Computed values

## BaAuSb3 (#11)
r2SCAN+rVV10 results
shortest Au–Sb bond length: 2.75 Å
shortest Ba–Sb bond length: 3.56 Å

## K3Pb2NpSe6 (#12)
r2SCAN+rVV10 results
Np spin moment magnitude (with SOC): 2.74 Bohr magnetons

## V3Pd13 (Amm2)
r2SCAN results
maximum spin moment within an atomic sphere: 1.62 Bohr magnetons

## Ir2Zn2B (Cmcm)
r2SCAN results
DOS at E_F with SOC: 0.25 per eV per atom
E_coh with spin-orbit coupling: 4.70 eV per atom

## YMgGa3 (#119)
r2SCAN results
mean Bader charge on yttrium atoms: 1.60 e
mean Bader charge on magnesium atoms: 1.54 e
mean Bader charge on gallium atoms: -1.05 e

## La2ScMg3 (P4/mmm)
r2SCAN results
mean Bader charge on lanthanum atoms: 0.55 e
mean Bader charge on scandium atoms: 0.82 e
mean Bader charge on magnesium atoms: -0.64 e

## NiP4O12 (#15)
r2SCAN+U results
average QTAIM atomic volume of Ni: 7.4 Å^3
average QTAIM atomic volume of P: 2.9 Å^3
average QTAIM atomic volume of O: 15.6 Å^3

## GaVSe3 (#62)
r2SCAN results
mean Bader charge on gallium atoms: 1.06 e
mean Bader charge on vanadium atoms: 1.42 e
mean Bader charge on selenium atoms: -0.83 e

## Co(BF4)F (C2/c)
r2SCAN+U results
spacing between the uppermost valence band and the next one of like spin: 0.00 eV

## C14H12ClNO3 (#2)
r2SCAN+rVV10 results
magnitude of e²qQ/h at the Cl site: 68.4 MHz
Cl NQR frequency ν_NQR (highest line): 34.3 MHz

## BiCdInCl6 (#163)
r2SCAN+rVV10 results
energy separation between the two highest valence bands: 0.37 eV

## HfZrNiRh (#216)
r2SCAN results
average QTAIM atomic volume of Hf: 14.1 Å^3
average QTAIM atomic volume of Zr: 13.7 Å^3
average QTAIM atomic volume of Ni: 17.1 Å^3
average QTAIM atomic volume of Rh: 22.4 Å^3

## Sr2NiH4 (#59)
r2SCAN results
3d orbital population per Ni atom (occupied states): 9.1
nickel 3d band centre (filled states only, valence band top at zero): -1.25 eV
1s orbital population per H atom (occupied states): 1.5
hydrogen 1s band centre (filled states only, valence band top at zero): -4.40 eV

## NbNi9Sb2 (#123)
r2SCAN results
ρ × λ (worst axis): 78.4 ×10⁻¹⁶ Ω m²

## Mn2V3W(PO4)6 (#1)
r2SCAN+U results
3p orbital population per P atom (occupied states): 1.0
phosphorus 3p band centre (filled states only, valence band top at zero): -6.98 eV
2p orbital population per O atom (occupied states): 5.0
oxygen 2p band centre (filled states only, valence band top at zero): -4.83 eV

## Ta4GeC2As (P-6m2)
r2SCAN results
shortest Ta–C bond length: 2.21 Å
shortest Ta–As bond length: 2.65 Å
shortest Ta–Ge bond length: 2.68 Å

## SrSn2Br6·5H2O (C2/c)
r2SCAN+rVV10 results
shortest O–H bond length: 0.97 Å
shortest H–Br bond length: 2.33 Å
shortest Sr–O bond length: 2.50 Å
shortest Sn–Br bond length: 2.75 Å

## Sr2Pd3PtAs4 (#115)
r2SCAN results
real part of the dielectric function at 633 nm: -6.1
imaginary part of the relative permittivity at 633 nm: 8.8

## Sr3In2F12 (#127)
HSE06 results
theoretical minimum direct band gap: 7.15 eV
theoretical band gap with SOC: 7.12 eV

## Sr3Mg3In8 (#71)
r2SCAN results
K_0: 41 GPa

## CsPt(PO4)2 (#148)
r2SCAN results
shortest P–O bond length: 1.49 Å
shortest Pt–O bond length: 1.97 Å
shortest Cs–O bond length: 3.11 Å

## GdPaMn4Si4 (#123)
r2SCAN results
mean Bader charge on gadolinium atoms: 1.54 e
mean Bader charge on protactinium atoms: 1.55 e
mean Bader charge on manganese atoms: 0.29 e
mean Bader charge on silicon atoms: -1.07 e

## W2CoB2 (#71)
r2SCAN results
shear modulus: 228 GPa
Young modulus: 564 GPa
Poisson's ratio: 0.24
crystallographic density D_x: 14.7 g/cm³
bulk modulus: 359 GPa
universal anisotropy index A^U: 0.13

## C15 ZrCo2 (Fd-3m)
r2SCAN results
4d orbital population per Zr atom (occupied states): 3.2
centroid of the occupied Zr 4d PDOS (E_F = 0): -2.64 eV
3d orbital population per Co atom (occupied states): 7.8
centroid of the occupied Co 3d PDOS (E_F = 0): -2.52 eV

## Ta2Nb10RhAu3 (Pmmm)
r2SCAN results
free-carrier plasma energy without interband screening: 2.65 eV
smallest principal Drude plasma energy ħω_p: 2.52 eV
first (lowest) plasmon energy: 17.43 eV
plasmonic quality factor −ε_1/ε_2 at 633 nm: 0.21
solar absorptance α_s (opaque): 32 %
visible transmittance T_vis at a film thickness of 10 nm: 13 %

## YbPt3Ga2 (#191)
r2SCAN results
reflectance dip wavelength: 550 nm
reflectance R(λ_dip): 61 %

## K3Na3MnCl8 (#166)
r2SCAN+U+rVV10 results
paramagnetic Curie–Weiss temperature: -1.4 K

## Zr3V3C (#227)
r2SCAN results
4d orbital population per Zr atom (occupied states): 3.0
centroid of the occupied Zr 4d PDOS (E_F = 0): -1.68 eV
3d orbital population per V atom (occupied states): 3.9
centroid of the occupied V 3d PDOS (E_F = 0): -1.28 eV
2p orbital population per C atom (occupied states): 3.3
centroid of the occupied C 2p PDOS (E_F = 0): -2.81 eV

## La3MgN (#65)
r2SCAN+rVV10 results
shortest La–N bond length: 2.54 Å
shortest Mg–Mg distance: 3.37 Å

## Ag2CdPuO6 (#148)
r2SCAN results
shortest Pu–O bond length: 2.00 Å
shortest Ag–O bond length: 2.21 Å
shortest Cd–O bond length: 2.27 Å

## GdTmCl6 (#5)
r2SCAN+rVV10 results
E_form: -2.66 eV per atom

## Li2MnN2 (#164)
r2SCAN results
E_form: -0.64 eV per atom